Calculated properties

La2Pt3Ge (lanthanum platinum germanide) (R-3m) / DFT (r2SCAN) / formation energy per atom -1.1 eV per atom
Y3Mg5 intermetallic (Cmmm) / r2SCAN with the coupling to phonons / γ (r2SCAN, with SOC correction if any) 15.51 mJ/(mol K²)
PdCrF6 (palladium chromium fluoride) (P-1) / r2SCAN+U / maximum local moment m_max 2.29 Bohr magnetons / volume magnetization μ0M 0.00 T / lowest energy among non-FM spin configurations, referenced to FM -31 meV per magnetic atom
YNb3O9 (P21/m) / DFT (r2SCAN) / modulus of rigidity 84 GPa / modulus of elasticity 212 GPa
In7GaAs8 (indium gallium arsenide) (F-43m) / r2SCAN+rVV10 / calculated bandgap energy 0.1 eV
Ca2Sn3O8 (C2/m) / DD-RSH-CAM with spin-orbit coupling / calculated bandgap energy 6.0 eV
HoFe2Si2 (I4/mmm) / r2SCAN, with independent particles / thin-film extinction coefficient (k) at λ = 365 nm 2.12 / film refractive index at 365 nm 2.70
LaGeBO5 (P3_1) / DFT (r2SCAN) / formation energy per atom -2.8 eV per atom
BIBO (BiB3O6) / phonons at Γ and the response to a field (r2SCAN) / static dielectric constant used in AMSET 8.6 / effective polar-optical-phonon (POP) energy 56 meV
Cu2CdSiTeS3 (Pmn2_1) / DFT (r2SCAN) / average volume per atom 21 Å^3/atom
SrCaTl (Pnma), (201) surface / DFT (r2SCAN) / γ_surf 0.6 J/m2
CdBeS2 (cadmium beryllium sulfide) (I-42d) / DFT (r2SCAN) / average volume per atom 19 Å^3/atom
Sr3Pt2 intermetallic (R-3) / r2SCAN+rVV10, from the Fermi surface / average plasma frequency ωp 2.11 eV
CaFe2O4-type BaHo2O4 / DFT (r2SCAN) / formation energy per atom -3.6 eV per atom
Pr2CuFeO6 (P21/c) / r2SCANh (remark: 4f levels left out) / electronic band gap (r2SCANh hybrid meta-GGA) 1.19 eV
SbS2 (C2/m) / hybrid DFT (HSE06) / calculated smallest direct gap 2.09 eV
ZnSnBi2 intermetallic (I-42d) / r2SCAN+rVV10 / modulus of rigidity 19 GPa / modulus of elasticity 49 GPa
Hf2TiC2 (hafnium titanium carbide) (C2/m) / DFT (r2SCAN) / B0 187 GPa
Sr2PbO4 (strontium lead oxide) (Pbam), (111) surface plane / DFT (r2SCAN) / ionization energy 4.6 eV
Nd6NpO12 (R-3) / DFT (r2SCAN) (remark: 4f moments left out; the magnetic order is undecided) / net spin moment 0.1 μB per atom
ZrNbC2 (zirconium niobium carbide) (R-3m) / anisotropic Eliashberg theory in r2SCAN / Tc (anisotropic Eliashberg, r2SCAN) 6.9 K
La4MgSi3O13 (P6_3) / DFT (r2SCAN) / max. principal κL (300 K, BTE, r2SCAN) 1.78 W/m·K
MgHg2CdTe4 (magnesium mercury cadmium telluride) (I-42m) / DFT (r2SCAN) / modulus of rigidity 14 GPa / modulus of elasticity 37 GPa
BaPdGe2 (barium palladium germanide) (Pmmn) / DFT (r2SCAN) / electrical resistivity of a square nanowire 8 nm wide at room temperature (r2SCAN, with any SOC correction) 32.6 μΩ cm / Drude relaxation time at room temperature (r2SCAN, with any spin-orbit correction) 10.5 fs / r2SCAN Ziman electron-phonon resistivity at 77 K, SOC-corrected where applicable 5.73 μΩ cm / ħω_p (r²SCAN) 3.95 eV / temperature coefficient of the phonon-limited resistivity at room temperature (r2SCAN, with any spin-orbit correction) 0.349 % per K / resistivity along the most resistive direction divided by that along the least resistive (r²SCAN, any spin-orbit correction included) 14.28